DFT results

HSE06 run on Cu3NbO4 [I-42m] finished: calculated VBM–CBM gap = 1.38 eV
r2SCAN run on ordered Ta0.5Nb0.5Tc [#225] finished: calculated VBM–CBM gap = 0.00 eV
HSE06 run on ordered MgSe0.8S0.2 [#166] finished: calculated VBM–CBM gap = 2.72 eV
HSE06 run on ZnAlPS [#160] finished: calculated VBM–CBM gap = 3.00 eV
HSE06 run on potassium pertechnetate [#14] finished: calculated VBM–CBM gap = 4.99 eV
HSE06 run on disodium cyanamide [#12] finished: calculated VBM–CBM gap = 4.56 eV
HSE06 run on NaHoCl4 [#13] (remark: 4f levels left out) finished: calculated VBM–CBM gap = 6.19 eV
r2SCAN run on Nb4O5 [#137] finished: calculated VBM–CBM gap = 0.30 eV